First-principles data

a-Si$_3$N$_4$ surface (4.3 NH$_2$ nm⁻², 4.3 NH nm⁻²), band of the rock of NH2 bonded to Si (the higher in wavenumber of 2 such; one mode per cell) at the reacting site after the step N-H* + Hf(NMe2)4 → N-Hf(NMe2)3* + HNMe2, supercell cross-section 1.2 nm² by GGA-PBEsol (remark: such values missed their lab check in r2SCAN+rVV10; one small patch, and a learned potential made the glass; the product may have lower forms) → harmonic wavenumber 896 cm-1
OH⁻-induced splitting of the Zr–N bond in the oxidized zirconium nitride surface model ZrF$_3$-NHZr(OH)$_3$ under aqueous conditions, microsolvated by 3 additional H2O, c(etchant) = 1 mol/L, bond hydrolysis by r2SCAN-D4/SMD//B3LYP-D4 (remark: this method missed its lab check; the change with temperature is unreliable; the metal has fewer neighbors than in many solids, so may react far more easily than its film; the metal may hold too few waters; ωB97M-V's barriers on metals are below measured ones; forms with a further bridge, which can be much lower, were left out) → log10 of the Eyring rate per bond in s⁻¹ (80 °C, 1 mol/L of etchant) 1.9
titanium silicon carbide (space group P6$_3$/mmc), Sb diffusion by exchange with a vacancy, substituting for Si, as a complex with a vacant Si site by PBEsol on r2SCAN geometries (remark: not checked against measurements; activation energies built on it missed their lab check) → migration barrier (within the (001) plane) 0.83 eV, top of the highest hop in which the guest moves (above the lowest guest-vacancy pair) 0.83 eV
BeSe (space group F-43m), cleavage on the (111) plane, cut between atomic planes 2.24 Å apart, with Be outermost on one side and Se on the other by PBEsol on rescaled r2SCAN geometries (remark: not checked against measurements) → peak traction (in rigid separation, estimated at r2SCAN's peak opening) 18.8 GPa